DFT results

When tetragonal barium titanate (+2.4% biaxial strain parallel to (110), zero out-of-plane strain) is calculated with DFT (PBEsol), the effective mass of electrons is 0.67 mₑ. In the lab, BaTiO3 (P4mm) shows an electron mass of 6.5 m_e (n-type).
When tetragonal YAlN₂ in P4/mmm is calculated with DFT (PBEsol), the effective mass of electrons is 0.09 mₑ.
When tetragonal Cs₂SrV₄O₁₂ in P4/mmm (uniaxially strained by +1.5% along [001]) is calculated with GLLB-SC, the effective mass of electrons is 3.25 mₑ.
We ran PBEsol+D3 on rhombohedral LuInGa₂O₆ in R3 (+1.6% biaxial strain parallel to (0001), zero out-of-plane strain) and found that its effective mass of electrons is 0.24 mₑ.